First-principles data

Formula & Space group & Case & Functional & Result \\
\hline
orthorhombic CrVO$_4$ & - & temperature: 300 & Boltzmann equation in PET-OMat, on a structure that the potential relaxed and DFT didn't & avg. phonon linewidth/frequency (300 K, BTE, ML potential) 0.71 %; ratio of coherences' conductivity κ$_C$ to total lattice thermal conductivity at 300 K (Boltzmann equation, machine-learned force field) 0.99 %; MLIP-BTE ratio of four-phonon to total scattering for heat-conducting modes at T = 300 K 4.2 %; phonon mean free path at 50% cumulative lattice thermal conductivity at 300 K (BTE, machine-learning potential) 58.7 nm \\
LaP$_2$ & Cc, No. 9 & - & derived from AMSET without the carriers' screening of phonons (r²SCAN's bands fitted to HSE06's, with spin-orbit coupling), and from the phonons' Boltzmann equation (r²SCAN) & dimensionless figure of merit at 600 K, optimised over electron concentration, with the phonon thermal conductivity scaled from 300 K 0.264 \\
GaSiO3 & P-31m & - & r2SCAN meta-GGA & formation energy -2.27 eV per atom \\
FMoO$_4$Tb & P2$_1$/c, monoclinic & - & Boltzmann equation in r²SCAN & relative coherence contribution to the lattice thermal conductivity at 300 K (BTE, r2SCAN) 14.24 %; highest-to-lowest directional ratio of lattice thermal conductivity κ$_l$ at 300 K obtained by solving the BTE with r2SCAN force constants 1.37; κ$_{lat}$ along the lowest-conductivity axis (T = 300 K, BTE, r²SCAN) 2.10 W m⁻¹ K⁻¹; ⟨Γ/ω⟩ (phonon BTE, r2SCAN, 300 K) 2.99 %; r²SCAN-calculated mean κ$_{ph}$ at 300 K 2.48 W m⁻¹ K⁻¹ \\